At the r2SCAN+rVV10 level, ZnGa2Te3S [P1] shows a band-gap shift per unit pressure of 7.0 meV/GPa, a calculated ∂Eg/∂(ln V) of -0.28 eV and a bulk modulus −V(∂P/∂V) of 39.5 GPa. According to r²SCAN, Ca2As2O7 [P-1] has a band-gap shift per unit pressure of 42.1 meV/GPa, a calculated ∂Eg/∂(ln V) of -3.66 eV, a calculated direct-gap volume deformation potential aV of -4.27 eV and a bulk modulus −V(∂P/∂V) of 87.0 GPa. According to r2SCAN+rVV10, magnesium amidoborane monoammoniate (Mg(NH3)(H5BN)2) [P2_1/c, #14] has a band-gap shift per unit pressure of 55.1 meV/GPa, a calculated ∂Eg/∂(ln V) of -0.97 eV, a calculated direct-gap volume deformation potential aV of -0.69 eV and a bulk modulus −V(∂P/∂V) of 17.7 GPa. According to r2SCAN+U, CrIn2BiO6 [R3, #146] has a band-gap shift per unit pressure of 8.7 meV/GPa, a calculated ∂Eg/∂(ln V) of -1.42 eV, a log-log slope of magnetic moment versus volume of 0.18 and a bulk modulus −V(∂P/∂V) of 164 GPa.